Computed values

Calculations on TlPt2S3 [P-3m1] with r²SCAN yield a ρ_calc of 8.56 g/cm3, an energy above the lowest-energy combination of other phases of -38 meV per atom and an E_coh per atom of 4.27 eV/atom.
Experiment gives ZnIn2Se4 (tetragonal) a density of 5.36 g/cm³ (experimental density). With r²SCAN+rVV10, we obtain for defect stannite ZnIn2Se4 a ρ_calc of 5.38 g/cm3, an energy above the lowest-energy combination of other phases of -18 meV per atom and an E_coh per atom of 3.28 eV/atom.